Simulation summary

- rubidium potassium neptunium oxide (RbKNpO<sub>4</sub>) (space group I4mm): r2SCAN+U average volume per atom 18 A^3/atom
- Zr-Pt compound Zr<sub>3</sub>Pt (space group Cmcm): r2SCAN meta-GGA Zr 4d electron count per atom (filled states) 3.1, band center ε_4d − E<sub>F</sub> of occupied Zr states -1.68 eV, Pt 5d electron count per atom (filled states) 8.8, band center ε_5d − E<sub>F</sub> of occupied Pt states -4.34 eV
- La-Co-Sn compound LaCo<sub>3</sub>Sn<sub>2</sub> (space group P6<sub>3</sub>/mmc): r2SCAN meta-GGA bulk resistivity times mean free path along the axis where the product is largest 37.8 ×10⁻¹⁶ Ω m²
- sodium manganese osmium oxide (Na<sub>2</sub>MnOsO<sub>6</sub>) (space group I4/m): r2SCAN+U modulus of the Mn atomic spin moment with SO coupling 3.29 μB, modulus of the Os atomic spin moment with SO coupling 0.19 μB, net μ<sub>spin</sub> (SOC) 3.50 μB per formula unit
- LiFeWO<sub>4</sub>Cl (space group P2<sub>1</sub>/m): r2SCAN+U E<sub>form</sub> -2.0 eV atom⁻¹
- Ti-Pd-Au compound Ti<sub>2</sub>PdAu (space group P4/mmm): r2SCAN meta-GGA real dielectric function ε<sub>1</sub>(633 nm) -3.9, imaginary dielectric function ε<sub>2</sub>(633 nm) 15
- Na<sub>2</sub>H<sub>2</sub>P<sub>2</sub>O<sub>7</sub>·6H<sub>2</sub>O (space group C2/c): r2SCAN+rVV10 shifted to the HSE06 gap refractive index for 589 nm light polarised parallel to the c-axis 1.48, RI at 589 nm (along b) 1.49, refractive index along a* (λ = 589 nm) 1.50; vs experiment: Na2H2P2O7(H2O)6 (monoclinic): refractive index = 1.4645 (at 589 nm); Na2H2P2O7(H2O)6 (phase not stated): refractive index = 1.4645 (at 589 nm, anisotropic crystal)
- Pd-Pt-Zn-Ga compound PdPtZnGa (space group F-43m): r2SCAN meta-GGA average QTAIM atomic volume of Pd 16.1 Å³, average QTAIM atomic volume of Pt 19.4 Å³, average QTAIM atomic volume of Zn 10.5 Å³, average QTAIM atomic volume of Ga 11.2 Å³
- LaMg2N2 (space group P-3m1): r2SCAN meta-GGA Im ε<sub>inter</sub> at ħω = 3 eV 3.6, Im ε<sub>inter</sub> at ħω = 5 eV 5.9
- Hf-Ti-Mo-Cu compound HfTiMoCu (space group F-43m): r2SCAN meta-GGA average partial charge on hafnium by Bader partitioning 1.16 e, average partial charge on titanium by Bader partitioning 1.21 e, average partial charge on molybdenum by Bader partitioning -1.39 e, average partial charge on copper by Bader partitioning -0.98 e
- cadmium zinc oxide (CdZn<sub>2</sub>O<sub>3</sub>) (space group Cc): HSE06 hybrid DFT calculated E<sub>g</sub>^dir 1.72 eV, calculated E<sub>g</sub> (with SOC) 1.70 eV
- Mg-Pt-In compound Mg<sub>2</sub>Pt<sub>4</sub>In<sub>3</sub> (space group Cmce): r2SCAN meta-GGA Pt-5d N(E<sub>F</sub>) per eV per Pt atom 0.22, In-5s N(E<sub>F</sub>) per eV per In atom 0.072, In-5p N(E<sub>F</sub>) per eV per In atom 0.33
- gallium titanium fluoride (Ga<sub>2</sub>TiF<sub>6</sub>) (space group C2/m): r2SCAN+U+rVV10 average partial charge on gallium by Bader partitioning 0.91 e, average partial charge on titanium by Bader partitioning 2.57 e, average partial charge on fluorine by Bader partitioning -0.73 e
- UIn3Sc2Te6 (space group C2/m, monoclinic): r2SCAN+rVV10 nearest-neighbour Sc–Te distance 2.95 Å, nearest-neighbour U–Te distance 3.12 Å, nearest-neighbour In–Te distance 3.28 Å
- potassium titanium chloride (KTiCl<sub>4</sub>) (space group C2/c): r2SCAN+U+rVV10 electron effective mass along a direction 2° from [001] 2.6 mₑ, electron mass parallel to the b-axis 9.1 mₑ, effective mass of electrons at an angle of 2° to the normal of the (100) plane 20 mₑ
- Ta-Pd-Cu compound TaPd<sub>14</sub>Cu (space group P4/mmm): r2SCAN meta-GGA nearest-neighbour Ta–Pd distance 2.70 Å, nearest-neighbour spacing d(Pd–Pd) 2.71 Å, nearest-neighbour Pd–Cu distance 2.72 Å